formula  system  method  remark  Ge(attacked)–O(leaving) distance [Å]  interatomic distance from the attacked Ge center to the Cl of the reacting molecule [Å]  distance between the Cl of the molecule and the transferred H [Å]  d(O_leaving–H_transferred) [Å]
a-GeO2  reaction Ge-O + HCl → Ge-Cl + H-O of one molecule with one Ge-O bond, IS, molecule beside a single 1.75 Å bond chosen for low ETS, 4 O around the attacked Ge and 2 Ge around the leaving O, whose other bond lies at 119° to this one  r²SCAN+rVV10  a learned potential made the glass  1.75  5.12  1.29  5.30